Simulation summary

crystal	system	functional	remark	result
Mo(110) with adsorbed CH3C(C)CH2	-	rev-vdW-DF2	this method missed its lab check	formation energy with CH4(g) and H2(g) as reference states 2.28 eV
CH adsorbed on HfN(100) exposing both Hf and N atoms	-	optB88-vdW//rev-vdW-DF2	the same calculation in rev-vdW-DF2 missed its lab check; the program warned about an electronic state	formation energy with CH4(g) and H2(g) as reference states 2.08 eV
CH3N(C)CH2CNCH2 adsorbed on Co(0001)	-	rev-vdW-DF2	this method missed its lab check	formation energy relative to CH4(g), NH3(g) and H2(g) 5.84 eV
SiC adspecies on the Al termination of Al3Ti(110)	-	optB88-vdW//rev-vdW-DF2	the same calculation in rev-vdW-DF2 missed its lab check	formation energy relative to CH4(g), SiH4(g) and H2(g) 1.27 eV
Ir(Me-amd) adsorbed on Si-terminated IrSi(011) (axes b < a < c)	Me-amd: N,N'-dimethylacetamidinate	r²SCAN+rVV10//rev-vdW-DF2	the same calculation in rev-vdW-DF2 missed its lab check	E_form using solid Ir and CH4, NH3 and H2 gases as references 3.67 eV
W(110) with adsorbed SiHN(CH3)2	-	RPBE//rev-vdW-DF2	the same calculation in rev-vdW-DF2 missed its lab check	formation energy ΔEf with respect to gaseous CH4, NH3, SiH4 and H2 0.81 eV
Al(C2H5)3I adsorbed on Al-terminated θ-CuAl2(001)	-	r²SCAN+rVV10//rev-vdW-DF2	the same calculation in rev-vdW-DF2 missed its lab check	E_form using solid Al and CH4, HI and H2 gases as references 1.97 eV
N on O's site in amorphous In-Ga-Zn oxide (In:Ga:Zn = 2:1:1)	at an O site originally bonded to Zn at 1.92 Å, Zn at 2.02 Å, In at 2.09 Å, In at 2.15 Å, Fermi level at the conduction band minimum, against ½N2 and ½O2	DD-PBE0	a learned potential made the glass; not checked against measurements, and a related check on crystals missed; one site in one model	defect formation energy E^f[X^q] for q = +1 5.81 eV; defect formation energy E^f[X^q] for q = -1 3.36 eV
Ru(0001) with adsorbed CH2CHCH2O	-	optB88-vdW//rev-vdW-DF2	the same calculation in rev-vdW-DF2 missed its lab check	formation energy relative to CH4(g), H2O(g) and H2(g) 2.00 eV
single hydrogen atom at an oxygen vacancy site in amorphous In-Ga-Zn oxide, cation ratio In:Ga:Zn = 1:1:2	local environment 2 In + 2 Zn, mean of 4 sites, EF at the CB minimum, energy references ½O2 and ½H2	HSE06	a learned potential made the glass; not checked against measurements	defect formation energy E^f[X^q] for q = +1 3.20 eV
interstitial hydrogen close to the interface of m-HfO2(001) with amorphous SiO2	0.5 Å into the amorphous SiO2 from interface 1, bonded to 1 O at charge +1, bonded to 2 Hf at charge -1, Fermi level at the VBM of monoclinic HfO2, against H2 molecules	r²SCAN	one site in one model; the H stays a proton, with its electrons on the stack's own atoms; not checked against measurements	E^f (q = 0) 2.26 eV
CH3C adsorbed on the Si-terminated (10-11) surface of hexagonal MoSi2	-	r²SCAN+rVV10//rev-vdW-DF2	the same calculation in rev-vdW-DF2 missed its lab check	formation energy with CH4(g) and H2(g) as reference states 1.74 eV
SiI3 adsorbed on CoSi2(110) exposing both Co and Si atoms	-	rev-vdW-DF2	this method missed its lab check; some starts fell apart, so it may be short-lived	formation energy relative to HI(g), SiH4(g) and H2(g) -3.92 eV
an interstitial O2 molecule in amorphous InGaZnO4 of low density (5.24 g/cm³)	at a site beside a void where it rests at charge 0 as a triplet O2 molecule, with O bonded to no metal, and O bonded to no metal, Fermi level at the conduction band minimum, against O2 gas	r²SCAN	a learned potential made the glass; not checked against measurements, and a related check on crystals missed; without dispersion; one site in one model	defect formation energy E^f[X^q] for q = 0 -0.16 eV
self-trapped holes (peroxide, charge state +2) in amorphous Ga-Zn-O (Ga:Zn = 1:5)	mean across valence-band-edge sites, εF at the CBM, defect-free film as reference	HSE06	a learned potential made the glass; not checked against measurements, and a related check on crystals missed	defect formation energy E^f[X^q] for q = +2 3.85 eV
O_i in a-In-Ga-O (In:Ga = 1:5)	site hosting a peroxo group at defect charge 0, each O bound to two Ga (1.91, 2.07 Å for one and 1.98, 2.29 Å for the other), Fermi level at the bottom of the conduction band, with respect to 1/2 O2	DD-PBE0	a learned potential made the glass; not checked against measurements, and a related check on crystals missed; a single hole may be bound too weakly; one site in one model	defect formation energy E^f[X^q] for q = -1 -0.16 eV